First-principles data

formula; symmetry; case; theory; result
Eu2SiO3Cl2; I4/m; 151Eu Mössbauer spectrum; DFT-r2SCAN; "isomer shift against EuF3 (Eu) -14.3 mm/s; quadrupole coupling (Eu) 22.37 mm/s; field gradient Vzz (Eu) 17.8 ×10²¹ V/m²; field gradient's asymmetry (Eu) 0.65"
SrCeEuNbO6; P-1; 151Eu Mössbauer spectrum; DFT-r2SCAN; "isomer shift against EuF3 (Eu) -11.2 mm/s; quadrupole coupling (Eu) -15.85 mm/s; field gradient Vzz (Eu) -12.6 ×10²¹ V/m²; field gradient's asymmetry (Eu) 0.52"
monoclinic EuBiO₂(NO₃); Cm; 151Eu Mössbauer spectroscopy; DFT-r2SCAN; isomer shift against EuF3 (Eu) -8.8 mm/s
monoclinic EuSb₂F₁₂; C2; 151Eu Mössbauer spectroscopy; r2SCAN+rVV10; "isomer shift against EuF3 (Eu) -13.7 mm/s; quadrupole coupling (Eu) -4.02 mm/s; field gradient Vzz (Eu) -3.20 ×10²¹ V/m²; field gradient's asymmetry (Eu) 0.36"